Computed values

Formula	Case	Theory	Remark	Result
a-InGaZnO4 cooled at a rate of 3 × 10¹² K/s	24 In atoms, defect-free, quenched sample 2	LAK on r2SCAN geometries	such values missed their lab check, which had only other elements; a learned potential made the glass	average magnitude of the ¹¹⁵In quadrupole coupling constant C_Q over all In atoms 211 MHz; mean indium-115 quadrupolar coupling magnitude C_Q for the 10 atoms with 5 oxygen nearest neighbours 206 MHz; mean indium-115 quadrupolar coupling magnitude C_Q for the 11 atoms with 6 oxygen nearest neighbours 196 MHz
amorphous In-Ga-Zn oxide (In:Ga:Zn = 4:1:1)	48 In atoms, defect-free, quenched sample 4	r2SCAN with semicore states	such values missed their lab check, which had only other elements; a learned potential made the glass	average magnitude of the ¹¹⁵In quadrupole coupling constant C_Q over all In atoms 213 MHz; mean indium-115 quadrupolar coupling magnitude C_Q for the 18 atoms with 5 oxygen nearest neighbours 236 MHz; mean indium-115 quadrupolar coupling magnitude C_Q for the 28 atoms with 6 oxygen nearest neighbours 202 MHz